Simulation summary

crystal & space group & system & method & isotropic part of the nitrogen-14 hyperfine tensor [MHz] & dipolar hyperfine coupling T of ¹⁴N (A∥ = A_iso + 2T) [MHz] & C_Q(¹⁴N) [MHz] & Voronoi atomic spin population ρ [electrons] \\
\hline
β-Si3N4 & P63/m & N on Si's site, charge 0, spin 1/2, about C1 symmetry, nucleus: N with 1 N at 1.41 Å and 2 Si at 1.79 to 1.82 Å, 1.41 Å from the atom with the most spin & PBEsol on HSE06 geometries & 3.57 & 7.51 & 5.24 & 0.141 \\